Calculated properties

SrAg2GaSn (Imm2) was studied in MVS, where its D(E) averaged from about 0.4 eV below to about 0.4 eV above EF equals 0.393 states/eV per atom.
CaMg2Cu2 (Cmc2_1) was studied in HLE17, where its calculated electronic band gap equals 0.00 eV.
Ta3W2Mo3(010) surface (Immm) (9.0 Å thick film) was studied in HSE06, where its vacuum work function equals 4.74 eV.
A film with its surfaces parallel to the (110) planes of Y2CuGa (roughly 7 Å in thickness, outermost Ga sites occupied by Al) was studied in SOGGA, where its D(E) averaged from about 0.2 eV below to about 0.2 eV above EF equals 0.735 states/eV per atom.
The (11-20) surface of Cs2PdTeO6 (P-3m1) (12.8 Å film) was studied in HSE12s, where its conduction band minimum below the vacuum level equals 3.67 eV.
A neutral zinc-on-mercury antisite defect (Zn_Hg) in Hg2Zn3Se5 (Cm) (30 atoms per supercell) was studied in HSE06, where its calculated max. energy gap near EF equals 1.214 eV and its calculated ε(lowest unoccupied) − ε(highest occupied) equals 1.214 eV.
InGa7AsP7 (Pmm2) (small pair separation) was studied in GGA-PBEsol (remark: doubtful: the cells may differ in a second way, such as a distortion that only some of them made, so their differences needn't come from the stated change), where its pair interaction energy (negative = attractive) equals -0.001 eV.
A-gadolinium sesquioxide(11-20) surface (7.4 Å thick film) was studied in HSE06, where its total magnetic moment per atom equals 2.80 μB/atom.
Within r²SCAN+rVV10, a 2D form of ZrSSe (P2/m) (layer count 4) is found to have a cleaving energy of 0.31 J m-2.
Within r²SCAN, La5Ir2Zn5 (C2/m) is found to have a volume per atom of 24.9 Å3/atom.
The (100) surface of Zn5S2Te3 (I-4m2) (6.2 Å film) was studied in HSE06 (remark: doubtful: the cells may differ in a second way, such as a distortion that only some of them made, so their differences needn't come from the stated change), where its surface energy equals 0.33 J m-2.
Ca2Cu3Zn(10-10) surface (P6_3/mmc) (9.2 Å thick film) was studied in r²SCAN+rVV10 (remark: doubtful), where its D(E) averaged from about 0.2 eV below to about 0.2 eV above EF equals 0.519 states/eV per atom.
Ru6RhAl7 (P4/mmm) was studied in PET-OMat-S (machine-learned potential), where its bulk modulus B equals 194 GPa.
The (100) surface of In4AlSb5 (I-4m2) (4.6 Å film) was studied in LDA, where its conduction band minimum below the vacuum level equals 3.99 eV.
Y3Pd2Ga3Ge(10-10) surface (P-62m) (19.1 Å thick film) was studied in r²SCAN, where its D(E) averaged from about 0.2 eV below to about 0.2 eV above EF equals 0.415 states/eV per atom.
Hf3MnIr2(110) surface (P4/mmm) (4.6 Å thick film) was studied in r²SCAN, where its average nearest-neighbor distance equals 2.656 Å, its film thickness (nucleus to nucleus) equals 2.452 Å and its shortest interatomic distance equals 2.645 Å.
Within r²SCAN, Pd4Cu3Sn2(100) surface (C2/m) (8.0 Å thick film) (remark: doubtful) is found to have a D(E) averaged from about 0.2 eV below to about 0.2 eV above EF of 0.359 states/eV per atom.
Within r²SCAN, a film with its surfaces parallel to the (001) planes of Nb8Pd (thickness ≈ 14 Å, indexed as {110} in the underlying cubic cell, Zr substituted for the outermost Nb) is found to have a vacuum work function of 4.37 eV.
Within GGA-PBEsol, a film with its surfaces parallel to the (11-20) planes of MgZnIn (roughly 9 Å in thickness, outermost In sites occupied by Sn) is found to have a vacuum work function of 4.22 eV.
Within PET-OMAD-S (machine-learned potential), PbSnS2(010) surface (C2/m) (6.2 Å thick film) is found to have a surface energy of 0.54 J m-2.
Ag2Cu4BiAsSe8 (Amm2) was studied in HISS, where its formation energy referenced to the I-42m phases of AgCu2AsSe4 and AgCu2BiSe4 equals 8.159 meV per atom.
Within HISS, BaIrAl4 (Pmma) is found to have a D(E) averaged from about 0.4 eV below to about 0.4 eV above EF of 0.264 states/eV per atom.
Within r²SCAN, Si substituting for Sb in BaZn2Sb2 (I4/mmm) (1 in 10) is found to have a lattice parameter along the a axis of 4.358 Å, a unit-cell parameter c of 14.26 Å, a doped-site bond distance d_avg, averaged over the 4 nearest neighbours of 2.487 Å and a relative change in volume per atom of -2.248 %.
UCoAs2(100) surface (P4/nmm) (5.9 Å thick film) was studied in GGA-PBEsol, where its total magnetic moment per atom equals 0.38 μB/atom.
SrSnS2(010) surface (Cm) (11.7 Å thick film) was studied in optB86b-vdW, where its conduction band minimum below the vacuum level equals 2.52 eV.
Within r²SCAN, substitutional scandium on the lanthanum site (Sc_La) (site 4 of 4) in Ba3La4O9 (R3) (1 in every 8 substituted) is found to have a calculated max. energy gap near EF of 3.359 eV and a calculated ε(lowest unoccupied) − ε(highest occupied) of 3.359 eV.
Substitutional platinum on the gold site (Pt_Au) (8-fold site) in Ba3LaAu4 (P4/mmm) (1 in every 16 substituted) was studied in HSE06, where its D(E) averaged from about 0.4 eV below to about 0.4 eV above EF equals 0.638 states/eV per atom.
Substitutional selenium on the arsenic site (Se_As) (site 2 of 3) in Ga3AlAs3Sb (R3m) (1 in every 12 substituted) was studied in LDA (remark: doubtful), where its energy of substitution equals 0.15 eV.
Within AM05, Cs2AgCl (Cmcm) is found to have a calculated electronic band gap of 0.00 eV.
A neutral gold-on-bromine antisite defect (Au_Br) in Ba2AuO2Br (R-3m) (24-atom simulation cell, with respect to the elemental phases) was studied in HSE06, where its formation enthalpy equals 3.47 eV.
A neutral vacancy on the magnesium sublattice (V_Mg) in MgHgZn2Te4 (P3m1) (32 atoms per supercell) was studied in r²SCAN (remark: doubtful), where its net magnetic moment of the simulation cell (spin only) equals 0.437 μ_B and its largest local magnetic moment (spin contribution) equals 0.106 μ_B.
RuNi2Cu (R3m) was studied in HSE06 (remark: doubtful), where its total magnetic moment per atom equals 0.76 μB/atom.